According to DFT (LDA), Se substituting for Al in ScAlO3 perovskite in Pnma (1 in 8) has a net spin magnetization integrated over the cell of 0.999 Bohr magnetons and a largest local magnetic moment (spin contribution) of 0.346 Bohr magnetons.

At the WC level, a substitutional Ag impurity at the Cu site in tetragonal Ca2LaCu in P4mm (1 of 8 replaced) (remark: doubtful: it includes the strain energy of another functional's geometry) shows an energy of substitution of -0.46 eV.

According to HISS, a monoclinic YSeO3F(010) slab in P21/m (3.5 Å thick) has an electron affinity of 2.04 eV.

At the DFT (PBEsol) level, triclinic Hf6RuS in P-1 shows an E_form of -0.44 eV/atom.

At the PET-OMAD-S (machine-learned potential) level, orthorhombic SrAu2AgGe in Imm2 shows a bulk modulus B_0 of 76 GPa.

At the DFT (LDA) level, monoclinic Cd4HgSeTe4 in Cm shows a V/N of 32.3 Å³ per atom.

According to optB86b-vdW, the (11-20) surface of WAlN2 in P3m1 (7.5 Å film) has a WF of 3.94 eV.

According to DFT (PBEsol), a tetragonal Ta4NbC4(001) slab in I4/m (8.9 Å thick) has a WF of 3.82 eV.

At the BLYP level, Ti3RhZn2 in P4mm shows a N(E) within ~0.2 eV of E_F of 0.731 states/eV per atom.

According to PET-OMat-S (machine-learned potential), a tetragonal Ti2NbCN2(110) slab in I4mm (4.3 Å thick) has a surface formation energy of 1.26 J m⁻².

According to DFT (PBEsol), a tetragonal UMn4P2(001) slab in P42/mnm (8.9 Å thick) (remark: doubtful) has a WF of 4.08 eV.

At the PET-OMAD-S (machine-learned potential) level, a neutral Sn-on-Ta antisite (site 2 of 2) in Ta3Sn in P4/mmm (32-atom cell, Ta-rich) shows a formation energy E_f of 0.74 eV.

According to hybrid DFT (HSE06), a cubic PtNiAl2(110) slab in Fm-3m (4.2 Å thick) has a computed VBM–CBM gap of 0.00 eV.

At the hybrid DFT (HSE06) level, a trigonal Rb2KAt3(11-20) slab in P-3m1 (5.2 Å thick) shows a computed VBM–CBM gap of 3.98 eV.

At the HSE12s level, a (110) film of LaYAgCu (about 8 Å thick, with Cd for the outermost Ag) (remark: doubtful) shows a N(E) within ~0.2 eV of E_F of 0.800 states/eV per atom.

At the GAM level, monoclinic Ga3NPSb in Cm (remark: doubtful: it includes the strain energy of another functional's geometry) shows an E_form of 0.01 eV/atom.